Crystal & Space group & Theory & Result \\
\hline
CuMoTeO6 & P-421m & r2SCAN+U+rVV10 & Te 5p orbital occupancy per atom 1.8; tellurium 5p band centre (filled states only, valence band top at zero) -4.45 eV; O 2p orbital occupancy per atom 4.9; oxygen 2p band centre (filled states only, valence band top at zero) -2.80 eV \\
GdLa$_3$O & Pm-3m & r2SCAN+rVV10 & Gd 4f orbital occupancy per atom 7.0; gadolinium 4f band centre (filled states only, Fermi level at zero) -5.40 eV; O 2p orbital occupancy per atom 4.7; oxygen 2p band centre (filled states only, Fermi level at zero) -4.81 eV \\
C$_{16}$H$_{16}$NO$_2$Ru & P-1 & r2SCAN+rVV10 & N 2p orbital occupancy per atom 3.6; nitrogen 2p band centre (filled states only, valence band top at zero) -4.03 eV; H 1s orbital occupancy per atom 0.7; hydrogen 1s band centre (filled states only, valence band top at zero) -5.96 eV; Ru 4d orbital occupancy per atom 6.9; ruthenium 4d band centre (filled states only, valence band top at zero) -2.84 eV \\
Cu$_2$SrSeS & Cmcm & r²SCAN & Cu 3d orbital occupancy per atom 9.8; copper 3d band centre (filled states only, Fermi level at zero) -2.35 eV; Se 4p orbital occupancy per atom 5.0; selenium 4p band centre (filled states only, Fermi level at zero) -3.95 eV; S 3p orbital occupancy per atom 5.3; sulfur 3p band centre (filled states only, Fermi level at zero) -3.24 eV \\